Computed values

Sr₅N₂Se₂ [C2/m, #12] by PBEsol → hole effective mass m_h* harmonically averaged over directions 1.461 m₀
scandium indium nitride Sc₃In₂N₅ [Immm, #71], (100) plane strained biaxially by +3%, remaining dimensions unchanged by PBEsol (remark: doubtful) → static dielectric constant 77
MoNb₂Se₄Te₂ [P3m1, #156], under uniaxial strain of -1.5% in the [11̄00] direction by r2SCAN+rVV10 → unit-cell edge length a 3.453 Å, cell length c 20.67 Å, volumetric mass density 6.570 g cm⁻³, mean distance to the closest neighbouring atom 2.632 Å, shortest Mo–neighbor distance in the first coordination shell 2.704 Å, distance from Mo to its farthest first-shell neighbor 2.717 Å
magnesium vanadium iodide MgVI₄ [C2/m, #12], all spins aligned parallel by LMBJ → maximum site-projected spin moment 2.604 μB